Calculated properties

Within ωB97M-V//r²SCAN+rVV10, an inhibitor layer of benzenethiol (bound by PhSH + OH* → C6H5S* + H2O) on a-HfO2 slab with 6.7 surface OH per nm² (lateral cell area: 1.19 nm²) (remark: r2SCAN+rVV10 missed its lab check on layers' densities and losses; one patch of a glass that a learned potential made; the full layer is unfavourable at 200 °C and 100 Pa) is found to have a reaction energy per additional molecule on increasing the coverage from 3.3 to 4.2 nm⁻² of 0.39 eV and a reaction energy per additional molecule on increasing the coverage from 4.2 to 5 nm⁻² of 1.34 eV.

Within transition-state theory on rev-vdW-DF2//r²SCAN+rVV10, the reaction Ru(dmbd)(CO)3 → Ru(dmbd)(CO)2* + CO* (Ru(dmbd)(CO)3 = tricarbonyl(2,3-dimethylbutadiene)ruthenium) at a full inhibitor layer of acetic acid (bound by AcOH → C2H3O2* + ½ H2; 5.6 per nm²), less one molecule per cell, on bare TiN(100) slab (at a gas pressure of 10 Pa, in a 1.78 nm² simulation cell) (remark: not checked against measurements; its electronic state is in doubt; no saddle was found; the product can fall back, so it assumes a further step that takes 1 s; the products lie above the transition state; with estimated vibrations) is found to have a base-10 logarithm of the per-site net rate in s⁻¹ at 150 °C, assuming no competing reactions of -20.2, a base-10 logarithm of the per-site net rate in s⁻¹ at 250 °C, assuming no competing reactions of -19.5 and a base-10 logarithm of the per-site net rate in s⁻¹ at 350 °C, assuming no competing reactions of -18.9.